Simulation summary

According to r2SCAN on HSE06 geometries, Pt on Ga's site in wurtzite GaN in P63mc (charge +1, spin 1, about Cs symmetry, nucleus: Ga with 4 N at 1.93 to 1.96 Å, 3.22 Å from the atom with the most spin) (remark: the ground state is unsure; the isotropic part lacks core polarization; in a test radical the isotropic part was over 25% off the all-electron value) has a Fermi contact term for ⁶⁹Ga of -20.6 MHz and a ⁶⁹Ga anisotropic hyperfine parameter b (A∥ = a + 2b) of 0.74 MHz.